Computed values

- a free-standing (10-10) film of 6 cation layers cut from wurtzite (P63mc) GaN, 2×1 cell, bare, doped with 1 Y for Ga per 33 Å² cell, dopants in the second cation layer: LDA on r²SCAN+rVV10 geometries (remark: the same calculation in r2SCAN+rVV10 missed its lab check) segregation energy ΔE_seg (zero for Y at the film centre, negative = more stable) -0.227 eV per Y
- unsupported 6-cation-layer HfO2 (001) slab cleaved from the monoclinic P21/c phase, 2×1 cell, bare, doped with 1 Y for Hf and 1 interstitial H per 53 Å² cell, dopants in the outermost cation layer: r²SCAN on r²SCAN+rVV10 geometries (remark: the same calculation in r2SCAN+rVV10 missed its lab check) segregation energy ΔE_seg (zero for Y at the film centre, negative = more stable) -2.038 eV per Y
- unsupported 6-cation-layer Hf0.5Zr0.5O2 (111) slab cleaved from the monoclinic P21/c phase, Hf and Zr in alternate planes, bare, doped with 2 Y for Hf and 1 O vacancy per 49 Å² cell, dopants in the second cation layer: one-shot HSE06 on r²SCAN+rVV10 orbitals and geometries (remark: the same calculation in r2SCAN+rVV10 missed its lab check) segregation energy ΔE_seg (zero for Y at the film centre, negative = more stable) -0.599 eV per Y